First-principles data

compound, space group, case, method, remark, result, measured
MnGe4Se5, -, "(100) film, about 9 Å thick, with Sn for the outermost Ge", r²SCAN, -, ionization energy 3.94 eV, -
BaTiSe3, P3m1, "As substituting for Se (9-fold site), 5.56% As", r²SCAN, -, a-axis lattice constant 4.569 angstrom; lattice constant c 7.529 angstrom; average distance from the dopant site to its 9 nearest neighbors 3.058 angstrom; lattice volume change on a per-atom basis -0.090 %, -
Sr2AsI, -, "(11-20) thin film, about 9 Å thick, orientation given in the ordered crystal's axes, with nitrogen in place of the outermost arsenic", BEEF-vdW, -, electron affinity 2.33 eV, -
Ta4Pt, P-1, -, GGA-PBEsol, -, Debye temperature from elastic wave velocities 279.1 K, -
La2Ir5Ni5, Pmmm, "Co substituting for Ir (next to 4 Ir and 4 Ni), 1 in 10", GGA-PBEsol, -, average DOS within approximately ±0.4 eV of the Fermi level 1.028 states/eV per atom, -
GeBi4STe6, P-3m1, "Se substituting for Te (site 3 of 3), 1 in 18", DD-RSH-CAM, -, computed largest energy gap near the Fermi level 0.621 eV; computed E_LUMO − E_HOMO 0.621 eV, -
SrPtTe, Cmcm, -, r²SCAN, -, arithmetic mean of the Voigt and Reuss shear moduli 27.15 GPa; E_Hill 71.78 GPa; ν (Hill average) 0.322; aggregate compressional wave velocity VP 3.476 km/s; polycrystalline shear wave velocity 1.782 km/s; Debye temperature from elastic wave velocities 199.2 K, -
ScPdIn2(110) surface, C2/m, 4.5-Å-thick slab, HSE, -, work function φ 3.96 eV, -
ordered GaP0.75As0.25, P222_1, "neutral P_As defect, supercell size: 32 atoms", HSE, -, computed largest energy gap near the Fermi level 2.142 eV; computed E_LUMO − E_HOMO 2.142 eV, "GaP0.75As0.25 (alloy, F-43m): band gap 2.12 eV (300 K, indirect, single-crystal epitaxial film, optical measurement)"
CoNi, P-6m2, -, LDA, doubtful: it includes the strain energy of another functional's geometry, formation energy from the elements 0.01 eV/atom, -
InFeIr2O7, Imma, -, PET-OMat-S (machine-learned potential), not the ground state, maximum phonon frequency at Γ (simulation cell) 735.0 cm^-1; mixing enthalpy with respect to Fd-3m In2Ir2O7 and Fd-3m Fe2Ir2O7 -8.691 meV per atom, -
Y4Au3Al, Pmm2, "Cd_Au defect (site 1 of 3), site fraction 1/12", GGA-PBEsol, -, average DOS within approximately ±0.4 eV of the Fermi level 0.850 states/eV per atom, -